Compound; Symmetry; Case; Theory; ΔE_ads(CO) at the r²SCAN level [eV]
C4 Sn3 Ta2 Ti4; R3m; (0001) surface plane; r²SCAN; -0.24